DFT results

a-Ge₁₄Se₇₂S₁₄ (at.%) / DFT (r2SCAN) (remark: a learned potential made the glass) / static dielectric constant: 7.35
a-Si₃₄N₂₉C₂₈H₉ (2.686 g/cm3) / DFT (r2SCAN) (remark: a learned potential made the glass) / static dielectric constant: 9.74
amorphous La40Sr35Zr17Hf8 oxide / DFT (r2SCAN) (remark: a learned potential made the glass) / static dielectric constant: 20.8
a-(In₂O₃)₀.₆₀₃(SiO₂)₀.₃₄₇(Ga₂O₃)₀.₀₅ / DFT (r2SCAN) (remark: a learned potential made the glass) / static dielectric constant: 13.2
a-Si₀.₆₅Al₀.₃₅O₀.₆₆N₀.₇₈ / DFT (r2SCAN) (remark: a learned potential made the glass) / static dielectric constant: 7.84
a-(Y₂O₃)₀.₄₄₂(Ta₂O₅)₀.₂₂₅(HfO₂)₀.₂₃₃(SrO)₀.₁ / DFT (r2SCAN) (remark: a learned potential made the glass) / static dielectric constant: 19.8
a-Si₀.₈₃Al₀.₁₇O₀.₆₉N₀.₈₁ / DFT (r2SCAN) (remark: a learned potential made the glass) / static dielectric constant: 6.98
a-(SiO₂)₀.₇₅(Na₂O)₀.₂₀₆(B₂O₃)₀.₀₄₄ / DFT (r2SCAN) (remark: a learned potential made the glass) / static dielectric constant: 5.38
a-In₂O₃–ZnO (48.1 mol% In₂O₃, 51.9 mol% ZnO) / DFT (r2SCAN) (remark: a learned potential made the glass) / static dielectric constant: 15.7
a-Zr₀.₈₄Sc₀.₁₆O₀.₈₂N₀.₇₃ / DFT (r2SCAN) (remark: a learned potential made the glass) / static dielectric constant: 27.4
a-Si₀.₈₇Sr₀.₁₃O₀.₄₆N₀.₉₄ / DFT (r2SCAN) (remark: a learned potential made the glass) / static dielectric constant: 8.64
a-As₁₈Sb₃₁Se₁₀S₄₁ (at.%) / DFT (r2SCAN) (remark: a learned potential made the glass) / static dielectric constant: 18.8